crystal, symmetry, system, functional, remark, formation energy [eV]
tetragonal Ca₄GeSe₅, "I4, no. 79", "neutral Ge_Ca defect, 30 atoms per supercell, pure elements as reference", DFT (r2SCAN), -, 4.55
kesterite CZTS, -, "neutral V_Cu defect (site 2 of 2), 32 atoms per supercell, pure elements as reference", PET-OMat-S (machine-learned potential), -, 0.64
tetragonal InPd₃Sn₄Sr₂, "P-4m2, no. 115", "neutral Pd_Sn defect (site 3 of 3), 30 atoms per supercell, pure elements as reference", SevenNet-l3i5 (machine-learned potential), -, 0.21
MgWPd6, P4/mmm, "neutral Mg-on-Pd antisite (next to 2 Mg, 8 Pd and 2 W), 32-atom cell, from the pure elements", DFT (PBEsol), -, 0.44
trigonal C₂Ga₂Mo₃V, "P3m1, no. 156", "neutral Ga_V defect, 32 atoms per supercell, pure elements as reference", PET-OMat-S (machine-learned potential), -, 2.86
trigonal Au₃Cu₅Sn₈, "P3m1, no. 156", "neutral V_Au defect (site 1 of 3), 48 atoms per supercell, pure elements as reference", hybrid DFT (HSE06), doubtful: it includes the strain energy of another functional's geometry, 0.98
trigonal CNTa₂, "P-3m1, no. 164", "neutral V_C defect, 32 atoms per supercell, pure elements as reference", SCAN, doubtful: it includes the strain energy of another functional's geometry, 1.56
tetragonal Cr₂SnTe₄, "I4₁/amd, no. 141", "neutral Te_Cr defect, 28 atoms per supercell, pure elements as reference", DFT (PBEsol), -, 0.85
In2Al2N3P, Pm, "neutral In-on-Al antisite (site 2 of 4), 32-atom cell, from the pure elements", DFT (PBEsol), -, 2.73
hexagonal AlPd₂Y, "P6₃/mmc, no. 194", "neutral Al_Y defect, 32 atoms per supercell, pure elements as reference", LAK, doubtful: it includes the strain energy of another functional's geometry, 1.25
RbTe, Pbam, "neutral Rb interstitial, 32-atom cell, Te-rich", DFT (PBEsol), "doubtful: the cell, or its vacuum, may be too small for this result", 2.16
monoclinic ordered Sn₀.₁₂₅Ge₀.₇₅Si₀.₁₂₅, "Cm, no. 8", "neutral V_Si defect, 32 atoms per supercell, pure elements as reference", DFT (LDA), -, 1.53
triclinic PtGe₂ (platinum digermanide), "P-1, no. 2", "neutral Pt_Ge defect (site 1 of 2), Ge-rich limit, 36-atom supercell", DFT (r2SCAN), -, 1.77
tetragonal Ir₄Ni₅, "I4/mmm, no. 139", "neutral V_Ni defect (next to 8 Ir and 4 Ni), Ni-rich limit, 27-atom supercell", AM05, doubtful: it includes the strain energy of another functional's geometry, 1.63
cubic Nb₄O₁₂Sr₃, "Im-3, no. 204", "neutral Sr_Nb defect, 38 atoms per supercell, pure elements as reference", hybrid DFT (HSE06), doubtful: it includes the strain energy of another functional's geometry, 0.72
tetragonal Ga₂Pt₉Y, "P4/mmm, no. 123", "neutral V_Pt defect (site 4 of 4), 24 atoms per supercell, pure elements as reference", DFT (PBEsol), -, 1.35
tetragonal PbO (lead(II) oxide), "I4/m, no. 87", "neutral V_O defect, Pb-rich limit, 24-atom supercell", rVV10, -, 0.84
orthorhombic FeSiU, "Pnma, no. 62", "neutral V_Fe defect, 24 atoms per supercell, pure elements as reference", rVV10, doubtful: it includes the strain energy of another functional's geometry, 1.21
rhombohedral I₆In₂KY, "R3, no. 146", "neutral V_In defect (site 2 of 2), 30 atoms per supercell, pure elements as reference", r2SCAN+D3(BJ), doubtful: it includes the strain energy of another functional's geometry, 1.06
trigonal Fe₆Ge₂Si, "P31m, no. 157", "neutral V_Fe defect (4-fold site), 27 atoms per supercell, pure elements as reference", DFT (PBEsol), -, 0.94
Nb5BGe3, P63/mcm, "neutral Nb vacancy (17-fold site), 36-atom cell, from the pure elements", r2SCAN+SOC, -, 2.79
orthorhombic Al₃Hf₂NiRh₂Ti, "Amm2, no. 38", "neutral V_Rh defect, 27 atoms per supercell, pure elements as reference", r2SCAN+SOC, doubtful: it includes the strain energy of another functional's geometry, 3.25
monoclinic Ag₂SnTe₃, "Cc, no. 9", "neutral V_Sn defect, 36 atoms per supercell, pure elements as reference", DFT (r2SCAN), doubtful: it includes the strain energy of another functional's geometry, 1.77
Au8CuSn2, Immm, "neutral Cu-on-Au antisite (12-fold site), 33-atom cell, from the pure elements", hybrid DFT (HSE06), doubtful: it includes the strain energy of another functional's geometry, -0.32
rhombohedral IrO₆Sc₃, "R-3, no. 148", "neutral V_Sc defect, 40 atoms per supercell, pure elements as reference", DFT (PBEsol), doubtful: two programs disagree under PBEsol, 8.19
monoclinic GeP₂Zr₄, "P2₁/m, no. 11", "neutral V_Zr defect (next to 4 P), 28 atoms per supercell, pure elements as reference", r2SCAN+rVV10, -, 3.36
Y2Cr2CSi2, C2/m, "neutral Cr-on-Y antisite, 28-atom cell, from the pure elements", PET-OMat-S (machine-learned potential), -, 3.36
orthorhombic ordered Si₀.₅Sn₀.₅, "Imm2, no. 44", "neutral V_Si defect (site 1 of 5), Sn-rich limit, 30-atom supercell", vdW-DF3-opt2, doubtful: it includes the strain energy of another functional's geometry, 1.79
orthorhombic In₆Mg₂Sr, "Immm, no. 71", "neutral V_In defect (5-fold site), 36 atoms per supercell, pure elements as reference", hybrid DFT (HSE06), doubtful: it includes the strain energy of another functional's geometry, 0.69
Zr3S2Se4, -, "neutral Se vacancy (site 2 of 2) in a sheet, 27-atom cell, from the pure elements", DFT (LDA), doubtful: it includes the strain energy of another functional's geometry, 2.58
rhombohedral Al₄C₆Hf₂Zr, "R-3m, no. 166", "neutral Hᵢ defect, 52 atoms per supercell, pure elements as reference", PET-OMAD-S (machine-learned potential), -, -0.22
FePt3Ni2, Cmmm, "neutral Ni vacancy (site 2 of 3), 36-atom cell, from the pure elements", DFT (r2SCAN), -, 1.24